DFT results

Compound	Symmetry	System	Functional	Remark	Strain perpendicular to the (110) plane [%]
Pb₂RuTaO₆	P4/mmm, tetragonal	biaxial ε∥ = +2%, (110) plane	r2SCAN	-	-1.853
Mn₂NiIn₃	P4/mmm, tetragonal	biaxial ε∥ = +2%, (110) plane	PBEsol	-	-1.612
lead iron tantalate	P4/mmm, tetragonal	biaxial ε∥ = -3.6%, (110) plane	r2SCAN	not the ground state	2.994
ordered Ba₀.₅Sr₀.₅Cl₂	P4/mmm, tetragonal	biaxial ε∥ = +0.8%, (110) plane	HSE06	-	-0.483
TiTaNiCu₂	P4/nmm, tetragonal	biaxial ε∥ = -1.2%, (110) plane	r2SCAN	-	0.999
Ag6SnSO8	I41/amd	+1% biaxial strain in the (110) plane	r2SCAN	-	-1.185
MgPd4Ag4	I4/mmm	+3% biaxial strain in the (110) plane	r2SCAN	-	-4.416
Fe₃Co₃Ni	I4mm, tetragonal	biaxial ε∥ = -1.2%, (110) plane	r2SCAN	-	2.006
ordered Co₃Al₀.₅Ga₀.₅	P4/mmm, tetragonal	biaxial ε∥ = +1.5%, (110) plane	PBEsol	-	-1.579
Mn₂Fe₃Ni₂	I4mm, tetragonal	biaxial ε∥ = -1%, (110) plane	PBEsol	doubtful	1.067
Sr₂Ca₂AsBiO	I4mm, tetragonal	biaxial ε∥ = -3%, (110) plane	r2SCAN	-	1.173
SrCaNi8Sn4	I422	+1.6% biaxial strain in the (110) plane	r2SCAN	-	-2.077
Zr₂ScFe₂Cu	I4mm, tetragonal	biaxial ε∥ = +2.4%, (110) plane	r2SCAN	-	-1.503
RbCl₂	I4/mmm, tetragonal	biaxial ε∥ = +1.5%, (110) plane	HSE06	-	-0.180
Cs₂HfBr₅I	I4mm, tetragonal	biaxial ε∥ = +1%, (110) plane	HSE06	-	-0.897
Pt₅PbP	P4/mmm, tetragonal	biaxial ε∥ = -1.2%, (110) plane	r2SCAN	-	0.898
AlBN₂	P4̄m2, tetragonal	biaxial ε∥ = +3%, (110) plane	PBEsol	-	-2.711
Ti2Fe	I4/mmm	+1% biaxial strain in the (110) plane	r2SCAN	-	-0.993
Mn₂Al	I4/mmm, tetragonal	biaxial ε∥ = +1%, (110) plane	r2SCAN	-	-0.608
Ti₇Bi	I4/mmm, tetragonal	biaxial ε∥ = +1.5%, (110) plane	r2SCAN	-	-0.733
Mn₂Mo₃Pt₂Ni₃	P4/mmm, tetragonal	biaxial ε∥ = +1%, (110) plane	PBEsol	-	-1.107
Mg₅Zr₄	I4/mmm, tetragonal	biaxial ε∥ = +2%, (110) plane	r2SCAN	-	-2.146
Y₂NiAl₄Ge₂	I4/mmm, tetragonal	biaxial ε∥ = -3.6%, (110) plane	r2SCAN	-	1.830
Ir8Ge	I4/mmm	+1% biaxial strain in the (110) plane	r2SCAN	-	-1.196
Ba3Sc2Cu2O5S2	I4/mmm	+0.5% biaxial strain in the (110) plane	r2SCAN	-	-0.309
magnesium acetylide	P4₂/mnm, tetragonal	biaxial ε∥ = +0.75%, (110) plane	HSE06	-	-0.206
Ti₄CuAl	P4/mmm, tetragonal	biaxial ε∥ = -1.5%, (110) plane	r2SCAN	-	1.681
Sc2Hf5ZrN8	I4/mmm	-1% biaxial strain in the (110) plane	r2SCAN	-	0.419
Pb₄SnS₃Se₂	I4/mmm, tetragonal	biaxial ε∥ = +2.4%, (110) plane	r2SCAN	-	-0.492
La₂CoNiCu₂Si₄	P4mm, tetragonal	biaxial ε∥ = -1.5%, (110) plane	r2SCAN	-	1.565
HfTiCu	P4/nmm, tetragonal	biaxial ε∥ = +1.5%, (110) plane	r2SCAN	-	-1.446
Rh₃IrAl₄	P4/mmm, tetragonal	biaxial ε∥ = -2%, (110) plane	r2SCAN	-	1.468